Calculated properties

When the reaction Si-O + HF → Si-F + H-O of one molecule with one Si-O bond in FSG (SiOF) with 7 at.% F (modeled as Si36F8O68) (at one 1.63 Å bond picked for a low transition state, with the attacked Si bonded to 4 O, and the leaving O to 2 Si at an angle of 132° to the bond, at the transition state) is calculated with r2SCAN+rVV10 (remark: the glass is a bond-switching model; the highest of 2 saddles), the imaginary frequency (rest of the glass fixed) is 611 cm^-1, the Si–O distance for the scissile bond (attacked to departing atom) is 1.77 angstrom, the distance between the attacked Si and the F of the molecule is 1.93 angstrom, the distance d(F–H) between the molecule's F and the H being transferred is 1.26 angstrom and the O(leaving)–H(transferred) distance is 1.13 angstrom.

When the reaction Si-H + H2O → Si-OH + H2 of one molecule with one Si-H bond in amorphous SiC:H with a hydrogen content of 42 at.% (simulation cell Si40C44H60) (at one 1.48 Å bond picked as typical, with the attacked Si bonded to H at 1.48, C at 1.92, C at 1.93 and C at 2.03 Å, and the leaving H to 1 Si, at the transition state) is calculated with r2SCAN+rVV10 (remark: the glass is a bond-switching model), the imaginary frequency (rest of the glass fixed) is 1073 cm^-1, the Si–H distance for the scissile bond (attacked to departing atom) is 1.79 angstrom, the distance between the attacked Si and the O of the molecule is 1.94 angstrom, the distance d(O–H) between the molecule's O and the H being transferred is 1.20 angstrom and the distance of the transferred hydrogen atom from the leaving hydrogen atom is 1.01 angstrom.

When the reaction Si-O + HF → Si-F + H-O of one molecule with one Si-O bond in amorphous silicon oxycarbide with 9% C and no H (modelled as Si42C10O64) (at one 1.63 Å bond picked as typical, with the attacked Si bonded to 4 O, and the leaving O to 2 Si at an angle of 134° to the bond, at the transition state) is calculated with r2SCAN+rVV10 (remark: the glass is a bond-switching model; the attacked bond doesn't fully break), the imaginary frequency (rest of the glass fixed) is 283 cm^-1, the Si–O distance for the scissile bond (attacked to departing atom) is 1.75 angstrom, the distance between the attacked Si and the F of the molecule is 2.02 angstrom, the distance d(F–H) between the molecule's F and the H being transferred is 1.42 angstrom and the O(leaving)–H(transferred) distance is 1.06 angstrom.

We ran r2SCAN+rVV10 on the reaction Hf-O + CH3OH → Hf-OCH3 + H-O of one molecule with one Hf-O bond in HfO2 in the amorphous state (at one 2.4 Å bond picked for a low transition state, with the attacked Hf bonded to 6 O, and the leaving O to 4 Hf at angles of 88°, 122° and 132° to the bond, at the transition state) (remark: a learned potential made the glass; other bonds change too; the attacked bond doesn't fully break) and found that its imaginary frequency (rest of the glass fixed) is 810 cm^-1, its Hf–O distance for the scissile bond (attacked to departing atom) is 2.61 angstrom, its distance between the attacked Hf and the O of the molecule is 2.18 angstrom, its distance d(O–H) between the molecule's O and the H being transferred is 1.22 angstrom and its O(leaving)–H(transferred) distance is 1.22 angstrom.

We ran r2SCAN+rVV10 on the reaction Si-O + H2 → Si-H + H-O of one molecule with one Si-O bond in Si2N2O in the amorphous state (at one 1.64 Å bond picked as typical, with the attacked Si bonded to 1 O and 3 N, and the leaving O to 2 Si at an angle of 157° to the bond, at the transition state) (remark: a learned potential made the glass) and found that its imaginary frequency (rest of the glass fixed) is 885 cm^-1, its Si–O distance for the scissile bond (attacked to departing atom) is 2.02 angstrom, its r(Si_attacked–H_mol) for the molecule's attacking atom is 1.64 angstrom, its H(attacking)–H(transferred) distance is 1.04 angstrom and its O(leaving)–H(transferred) distance is 1.17 angstrom.

When the reaction Si-O + HF → Si-F + H-O of one molecule with one Si-O bond in amorphous carbon-doped silicon oxide (SiCOH) with a methyl/Si molar ratio of one third (represented by Si30C10O55H30) (at one 1.63 Å bond picked for a low transition state, with the attacked Si bonded to 4 O, and the leaving O to 2 Si at an angle of 127° to the bond, at the transition state) is calculated with r2SCAN+rVV10 (remark: the glass is a bond-switching model), the imaginary frequency (rest of the glass fixed) is 551 cm^-1, the Si–O distance for the scissile bond (attacked to departing atom) is 1.79 angstrom, the distance between the attacked Si and the F of the molecule is 1.92 angstrom, the distance d(F–H) between the molecule's F and the H being transferred is 1.22 angstrom and the O(leaving)–H(transferred) distance is 1.15 angstrom.

When the reaction Al-O + H2O → Al-OH + H-O of one molecule with one Al-O bond in amorphous Al2O3 (at one 1.83 Å bond picked for a low transition state and for a low product, with the attacked Al bonded to 5 O, and the leaving O to 3 Al at angles of 118° and 148° to the bond, at the transition state) is calculated with r2SCAN+rVV10 (remark: a learned potential made the glass; other bonds change too), the imaginary frequency (rest of the glass fixed) is 165 cm^-1, the Al–O distance for the scissile bond (attacked to departing atom) is 3.10 angstrom, the distance between the attacked Al and the O of the molecule is 1.88 angstrom, the distance d(O–H) between the molecule's O and the H being transferred is 1.01 angstrom and the O(leaving)–H(transferred) distance is 1.64 angstrom.

We ran r2SCAN+rVV10 on the reaction Si-C + H2 → Si-H + H-C of one molecule with one Si-C bond in non-crystalline SiBCN with 8 atom % H (represented by Si28B24N54C8H10) (at one 1.82 Å bond picked for a low transition state, with the attacked Si bonded to 3 N and 1 C, and the leaving C to 1 B and 2 Si at angles of 106° and 133° to the bond, at the transition state) (remark: the glass is a bond-switching model; other bonds change too; the attacked bond doesn't fully break) and found that its imaginary frequency (rest of the glass fixed) is 1322 cm^-1, its Si–C distance for the scissile bond (attacked to departing atom) is 1.89 angstrom, its r(Si_attacked–H_mol) for the molecule's attacking atom is 1.92 angstrom, its H(attacking)–H(transferred) distance is 1.16 angstrom and its C(leaving)–H(transferred) distance is 1.34 angstrom.

When the reaction Si-O + NH3 → Si-NH2 + H-O of one molecule with one Si-O bond in phosphosilicate glass with one P to eight Si (modelled as Si32P4O74) (at one 1.63 Å bond picked for a low transition state and for a low product, with the attacked Si bonded to 4 O, and the leaving O to 1 P and 1 Si at an angle of 155° to the bond, at the transition state) is calculated with r2SCAN+rVV10 (remark: the glass is a bond-switching model; a higher saddle may lie on the way), the imaginary frequency (rest of the glass fixed) is 82 cm^-1, the Si–O distance for the scissile bond (attacked to departing atom) is 3.15 angstrom, the distance between the attacked Si and the N of the molecule is 1.70 angstrom, the distance d(N–H) between the molecule's N and the H being transferred is 1.69 angstrom and the O(leaving)–H(transferred) distance is 1.01 angstrom.

When the reaction Si-CH3 + NH3 → Si-NH2 + CH4 of one molecule with one Si-CH3 bond in low-k organosilicate glass (SiCOH) with a 2:3 CH3:Si ratio (Si27C18O45H54 supercell) (at one 1.83 Å bond picked for a low transition state, with the attacked Si bonded to 3 O and 1 C, and the leaving C to 3 H and 1 Si at angles of 110°, 110° and 112° to the bond, at the transition state) is calculated with r2SCAN+rVV10 (remark: the glass is a bond-switching model), the imaginary frequency (rest of the glass fixed) is 1295 cm^-1, the Si–C distance for the scissile bond (attacked to departing atom) is 2.29 angstrom, the distance between the attacked Si and the N of the molecule is 1.83 angstrom, the distance d(N–H) between the molecule's N and the H being transferred is 1.22 angstrom and the C(leaving)–H(transferred) distance is 1.49 angstrom.

When the reaction B-O + H2O → B-OH + H-O of one molecule with one B-O bond in Si30B8O72 glass (a borosilicate with cation ratio B:Si = 4:15) (at one 1.36 Å bond picked for a low transition state, with the attacked B bonded to 3 O, and the leaving O to 1 B and 1 Si at an angle of 141° to the bond, at the transition state) is calculated with r2SCAN+rVV10 (remark: the glass is a bond-switching model), the imaginary frequency (rest of the glass fixed) is 1071 cm^-1, the B–O distance for the scissile bond (attacked to departing atom) is 1.66 angstrom, the distance between the attacked B and the O of the molecule is 1.54 angstrom, the distance d(O–H) between the molecule's O and the H being transferred is 1.25 angstrom and the O(leaving)–H(transferred) distance is 1.20 angstrom.

We ran r2SCAN+rVV10 on the reaction Si-O + H2O → Si-OH + H-O of one molecule with one Si-O bond in non-crystalline SiOCN with 11 atom % H (represented by Si40O40N18C10H14) (at one 1.62 Å bond picked as typical, with the attacked Si bonded to 3 O and 1 N, and the leaving O to 2 Si at an angle of 120° to the bond, at the transition state) (remark: the glass is a bond-switching model; the attacked bond doesn't fully break) and found that its imaginary frequency (rest of the glass fixed) is 581 cm^-1, its Si–O distance for the scissile bond (attacked to departing atom) is 1.76 angstrom, its distance between the attacked Si and the O of the molecule is 1.89 angstrom, its distance d(O–H) between the molecule's O and the H being transferred is 1.39 angstrom and its O(leaving)–H(transferred) distance is 1.09 angstrom.

We ran r2SCAN+rVV10 on the reaction C=C + H2O → C(OH)-CH of one molecule with one C=C bond in hydrogenated amorphous carbon with 36 atomic percent hydrogen (simulated as C96H54) (at one 1.33 Å bond picked as typical, with the attacked C bonded to 3 C, and the double bond's other C to 3 C at angles of 108° and 125° to the bond, at the transition state) (remark: the glass is a bond-switching model; the highest of 2 saddles) and found that its imaginary frequency (rest of the glass fixed) is 258 cm^-1, its distance from the attacked C to the double bond's other C is 1.46 Å, its distance between the attacked C and the O of the molecule is 2.24 angstrom, its distance d(O–H) between the molecule's O and the H being transferred is 2.09 angstrom and its distance from the double bond's other C to the transferred H is 1.09 Å.

When the reaction Si-N + H2S → Si-SH + H-N of one molecule with one Si-N bond in Si3N4 in the amorphous state (at one 1.74 Å bond picked as typical, with the attacked Si bonded to 4 N, and the leaving N to 3 Si at angles of 109° and 130° to the bond, at the transition state) is calculated with r2SCAN+rVV10 (remark: a learned potential made the glass; other bonds change too; the attacked bond doesn't fully break), the imaginary frequency (rest of the glass fixed) is 739 cm^-1, the Si–N distance for the scissile bond (attacked to departing atom) is 1.85 angstrom, the distance between the attacked Si and the S of the molecule is 2.45 angstrom, the distance d(S–H) between the molecule's S and the H being transferred is 1.42 angstrom and the N(leaving)–H(transferred) distance is 1.44 angstrom.

We ran r2SCAN+rVV10 on the reaction Si-O + H2O → Si-OH + H-O of one molecule with one Si-O bond in Al2SiO5 in the amorphous state (at one 1.61 Å bond picked for a low transition state, with the attacked Si bonded to 4 O, and the leaving O to 1 Si and 1 Al at an angle of 122° to the bond, at the transition state) (remark: a learned potential made the glass; other bonds change too; the attacked bond doesn't fully break) and found that its imaginary frequency (rest of the glass fixed) is 159 cm^-1, its Si–O distance for the scissile bond (attacked to departing atom) is 1.67 angstrom, its distance between the attacked Si and the O of the molecule is 2.65 angstrom, its distance d(O–H) between the molecule's O and the H being transferred is 1.27 angstrom and its O(leaving)–H(transferred) distance is 1.16 angstrom.

When the reaction P=O + NH3 → P(NH2)-OH of one molecule with one P=O bond in borophosphosilicate glass (BPSG) with 3 B and 2 P atoms per 14 Si atoms (Si28B6P4O75 cell) (at one 1.45 Å bond picked as typical, with the attacked P bonded to O at 1.45, O at 1.56, O at 1.56 and O at 1.58 Å, and the double bond's O to 1 P, at the transition state) is calculated with r2SCAN+rVV10 (remark: the glass is a bond-switching model), the imaginary frequency (rest of the glass fixed) is 1358 cm^-1, the distance from the attacked P to the double bond's O is 1.56 Å, the distance between the attacked P and the N of the molecule is 1.86 angstrom, the distance d(N–H) between the molecule's N and the H being transferred is 1.32 angstrom and the distance from the double bond's O to the transferred H is 1.22 Å.

We ran r2SCAN+rVV10 on the reaction Si-H + H2 → Si-H + H2 of one molecule with one Si-H bond in hydrogenated amorphous silicon nitride (SiN:H) with 20% H (modelled as Si44N62H26) (at one 1.47 Å bond picked as typical, with the attacked Si bonded to 1 H and 3 N, and the leaving H to 1 Si, at the transition state) (remark: the glass is a bond-switching model; other bonds change too) and found that its imaginary frequency (rest of the glass fixed) is 1254 cm^-1, its Si–H distance for the scissile bond (attacked to departing atom) is 1.72 angstrom, its r(Si_attacked–H_mol) for the molecule's attacking atom is 1.71 angstrom, its H(attacking)–H(transferred) distance is 1.00 angstrom and its distance of the transferred hydrogen atom from the leaving hydrogen atom is 1.06 angstrom.

We ran r2SCAN+rVV10 on the reaction Si-N + HF → Si-F + H-N of one molecule with one Si-N bond in hydrogenated amorphous silicon carbonitride (SiCN:H) with 21% H (modelled as Si46N32C26H28) (at one 1.79 Å bond picked as typical, with the attacked Si bonded to 3 N and 1 C, and the leaving N to 3 Si at angles of 116° and 120° to the bond, at the transition state) (remark: the glass is a bond-switching model; the attacked bond doesn't fully break; a higher saddle may lie on the way) and found that its imaginary frequency (rest of the glass fixed) is 114 cm^-1, its Si–N distance for the scissile bond (attacked to departing atom) is 1.96 angstrom, its distance between the attacked Si and the F of the molecule is 2.17 angstrom, its distance d(F–H) between the molecule's F and the H being transferred is 1.36 angstrom and its N(leaving)–H(transferred) distance is 1.10 angstrom.

When the reaction Si-H + NH3 → Si-NH2 + H2 of one molecule with one Si-H bond in hydrogenated amorphous SiCN with 39 atomic percent hydrogen (simulated as Si36N22C28H54) (at one 1.49 Å bond picked for a low transition state, with the attacked Si bonded to 1 H, 1 N and 2 C, and the leaving H to 1 Si, at the transition state) is calculated with r2SCAN+rVV10 (remark: the glass is a bond-switching model; the highest of 2 saddles), the imaginary frequency (rest of the glass fixed) is 96 cm^-1, the Si–H distance for the scissile bond (attacked to departing atom) is 2.00 angstrom, the distance between the attacked Si and the N of the molecule is 1.90 angstrom, the distance d(N–H) between the molecule's N and the H being transferred is 1.02 angstrom and the distance of the transferred hydrogen atom from the leaving hydrogen atom is 2.16 angstrom.

We ran r2SCAN+rVV10 on the reaction Si-Si + NH3 → Si-NH2 + H-Si of one molecule with one Si-Si bond in SiOₓ (amorphous, x = 1.5, cell formula Si44O66) (at one 2.33 Å bond picked as typical, with the attacked Si bonded to 3 O and 1 Si, and the leaving Si to 1 O and 3 Si at angles of 104°, 108° and 114° to the bond, at the transition state) (remark: the glass is a bond-switching model; other bonds change too; the highest of 2 saddles) and found that its imaginary frequency (rest of the glass fixed) is 794 cm^-1, its internuclear distance r(Si–Si), attacked atom to leaving atom is 2.34 angstrom, its distance between the attacked Si and the N of the molecule is 1.91 angstrom, its distance d(N–H) between the molecule's N and the H being transferred is 1.71 angstrom and its Si(leaving)–H(transferred) distance is 1.64 angstrom.

When the reaction Si-O + HF → Si-F + H-O of one molecule with one Si-O bond in glassy SiO2 of low density (at one 1.62 Å bond picked as typical, with the attacked Si bonded to 4 O, and the leaving O to 2 Si at an angle of 125° to the bond, at the transition state) is calculated with r2SCAN+rVV10 (remark: the glass is a bond-switching model; the attacked bond doesn't fully break), the imaginary frequency (rest of the glass fixed) is 395 cm^-1, the Si–O distance for the scissile bond (attacked to departing atom) is 1.76 angstrom, the distance between the attacked Si and the F of the molecule is 1.97 angstrom, the distance d(F–H) between the molecule's F and the H being transferred is 1.31 angstrom and the O(leaving)–H(transferred) distance is 1.09 angstrom.

We ran r2SCAN+rVV10 on the reaction Si-O + NH3 → Si-NH2 + H-O of one molecule with one Si-O bond in amorphous SiOₓ with x = 1.75 (modelled as Si40O70) (at one 1.63 Å bond picked for a low transition state, with the attacked Si bonded to 4 O, and the leaving O to 2 Si at an angle of 140° to the bond, at the transition state) (remark: the glass is a bond-switching model) and found that its imaginary frequency (rest of the glass fixed) is 508 cm^-1, its Si–O distance for the scissile bond (attacked to departing atom) is 2.35 angstrom, its distance between the attacked Si and the N of the molecule is 1.80 angstrom, its distance d(N–H) between the molecule's N and the H being transferred is 1.18 angstrom and its O(leaving)–H(transferred) distance is 1.31 angstrom.

When the reaction Si-Si + HF → Si-F + H-Si of one molecule with one Si-Si bond in hydrogenated amorphous Si network (H12Si108) in which 10% of the atoms are H (at one 2.36 Å bond picked as typical, with the attacked Si bonded to 4 Si, and the leaving Si to 4 Si at angles of 88°, 102° and 111° to the bond, at the transition state) is calculated with r2SCAN+rVV10 (remark: a learned potential made the glass; the highest of 2 saddles), the imaginary frequency (rest of the glass fixed) is 1161 cm^-1, the internuclear distance r(Si–Si), attacked atom to leaving atom is 2.59 angstrom, the distance between the attacked Si and the F of the molecule is 2.56 angstrom, the distance d(F–H) between the molecule's F and the H being transferred is 1.36 angstrom and the Si(leaving)–H(transferred) distance is 1.84 angstrom.

We ran r2SCAN+rVV10 on the reaction Si-O + H2O → Si-OH + H-O of one molecule with one Si-O bond in Hf2Si2O5N2 in the amorphous state (at one 1.64 Å bond picked for a low transition state, with the attacked Si bonded to 3 O and 1 N, and the leaving O to 1 Si and 2 Hf at angles of 90° and 138° to the bond, at the transition state) (remark: a learned potential made the glass; other bonds change too; the attacked bond doesn't fully break) and found that its imaginary frequency (rest of the glass fixed) is 100 cm^-1, its Si–O distance for the scissile bond (attacked to departing atom) is 1.70 angstrom, its distance between the attacked Si and the O of the molecule is 2.70 angstrom, its distance d(O–H) between the molecule's O and the H being transferred is 1.49 angstrom and its O(leaving)–H(transferred) distance is 1.07 angstrom.

We ran r2SCAN+rVV10 on the reaction Si-N + HF → Si-F + H-N of one molecule with one Si-N bond in silicon-rich amorphous SiN:H containing 13 at.% hydrogen (modeled as Si52N56H16) (at one 1.79 Å bond picked for a low product, with the attacked Si bonded to 3 N and 1 Si, and the leaving N to 3 Si at angles of 111° and 128° to the bond, at the transition state) (remark: the glass is a bond-switching model; the highest of 2 saddles) and found that its imaginary frequency (rest of the glass fixed) is 112 cm^-1, its Si–N distance for the scissile bond (attacked to departing atom) is 1.93 angstrom, its distance between the attacked Si and the F of the molecule is 2.29 angstrom, its distance d(F–H) between the molecule's F and the H being transferred is 1.47 angstrom and its N(leaving)–H(transferred) distance is 1.08 angstrom.

When the reaction Ta-O + NH3 → Ta-NH2 + H-O of one molecule with one Ta-O bond in Ta2O5 in the amorphous state (at one 1.92 Å bond picked for a low product, with the attacked Ta bonded to 5 O, and the leaving O to 2 Ta at an angle of 153° to the bond, at the transition state) is calculated with r2SCAN+rVV10 (remark: a learned potential made the glass; the attacked bond doesn't fully break), the imaginary frequency (rest of the glass fixed) is 248 cm^-1, the Ta–O distance for the scissile bond (attacked to departing atom) is 2.28 angstrom, the distance between the attacked Ta and the N of the molecule is 2.05 angstrom, the distance d(N–H) between the molecule's N and the H being transferred is 1.63 angstrom and the O(leaving)–H(transferred) distance is 1.05 angstrom.

We ran r2SCAN+rVV10 on the reaction Se-Se + HF → Se-F + H-Se of one molecule with one Se-Se bond in GeSe2 in the amorphous state (at one 2.31 Å bond picked as typical, with the attacked Se bonded to 1 Se and 1 Ge, and the leaving Se to 1 Se and 1 Ge at an angle of 100° to the bond, at the transition state) (remark: a learned potential made the glass; the attacked bond doesn't fully break) and found that its imaginary frequency (rest of the glass fixed) is 254 cm^-1, its internuclear distance r(Se–Se), attacked atom to leaving atom is 2.37 angstrom, its distance between the attacked Se and the F of the molecule is 2.07 angstrom, its distance d(F–H) between the molecule's F and the H being transferred is 1.85 angstrom and its Se(leaving)–H(transferred) distance is 1.50 angstrom.

We ran r2SCAN+rVV10 on the reaction As-As + H2O → As-OH + H-As of one molecule with one As-As bond in amorphous As2Se3 (at one 2.48 Å bond picked as typical, with the attacked As bonded to 2 Se and 1 As, and the leaving As to 2 Se and 1 As at angles of 87° and 88° to the bond, at the transition state) (remark: a learned potential made the glass; other bonds change too) and found that its imaginary frequency (rest of the glass fixed) is 271 cm^-1, its internuclear distance r(As–As), attacked atom to leaving atom is 3.65 angstrom, its distance between the attacked As and the O of the molecule is 1.99 angstrom, its distance d(O–H) between the molecule's O and the H being transferred is 1.16 angstrom and its As(leaving)–H(transferred) distance is 1.81 angstrom.

When the reaction Si-O + H2 → Si-H + H-O of one molecule with one Si-O bond in HfSiO4 in the amorphous state (at one 1.59 Å bond picked for a low transition state, with the attacked Si bonded to 4 O, and the leaving O to 1 Si and 1 Hf at an angle of 103° to the bond, at the transition state) is calculated with r2SCAN+rVV10 (remark: a learned potential made the glass; the attacked bond doesn't fully break), the imaginary frequency (rest of the glass fixed) is 1283 cm^-1, the Si–O distance for the scissile bond (attacked to departing atom) is 1.68 angstrom, the r(Si_attacked–H_mol) for the molecule's attacking atom is 1.81 angstrom, the H(attacking)–H(transferred) distance is 1.08 angstrom and the O(leaving)–H(transferred) distance is 1.18 angstrom.

We ran r2SCAN+rVV10 on the reaction Si-CH3 + H2 → Si-H + CH4 of one molecule with one Si-CH3 bond in methyl-terminated OSG (SiCOH) with Me/Si = 1.0 (Si22C22O33H66 cell) (at one 1.84 Å bond picked as typical, with the attacked Si bonded to 3 O and 1 C, and the leaving C to 3 H and 1 Si at angles of 110°, 111° and 113° to the bond, at the transition state) (remark: the glass is a bond-switching model; other bonds change too) and found that its imaginary frequency (rest of the glass fixed) is 1218 cm^-1, its Si–C distance for the scissile bond (attacked to departing atom) is 2.19 angstrom, its r(Si_attacked–H_mol) for the molecule's attacking atom is 1.68 angstrom, its H(attacking)–H(transferred) distance is 1.14 angstrom and its C(leaving)–H(transferred) distance is 1.34 angstrom.

When the reaction Si-O + H2 → Si-H + H-O of one molecule with one Si-O bond in OH-containing amorphous SiO2 (OH/Si molar ratio 1/6, cell composition Si36O75H6) (at one 1.63 Å bond picked for a low product, with the attacked Si bonded to 4 O, and the leaving O to 2 Si at an angle of 125° to the bond, at the transition state) is calculated with r2SCAN+rVV10 (remark: the glass is a bond-switching model), the imaginary frequency (rest of the glass fixed) is 1061 cm^-1, the Si–O distance for the scissile bond (attacked to departing atom) is 1.82 angstrom, the r(Si_attacked–H_mol) for the molecule's attacking atom is 1.70 angstrom, the H(attacking)–H(transferred) distance is 1.18 angstrom and the O(leaving)–H(transferred) distance is 1.11 angstrom.

When the reaction Ti-O + H2O → Ti-OH + H-O of one molecule with one Ti-O bond in TiSi2O6 in the amorphous state (at one 1.81 Å bond picked as typical, with the attacked Ti bonded to 4 O, and the leaving O to 1 Si and 1 Ti at an angle of 155° to the bond, at the transition state) is calculated with r2SCAN+rVV10 (remark: a learned potential made the glass; the attacked bond doesn't fully break), the imaginary frequency (rest of the glass fixed) is 634 cm^-1, the Ti–O distance for the scissile bond (attacked to departing atom) is 2.12 angstrom, the distance between the attacked Ti and the O of the molecule is 1.96 angstrom, the distance d(O–H) between the molecule's O and the H being transferred is 1.24 angstrom and the O(leaving)–H(transferred) distance is 1.17 angstrom.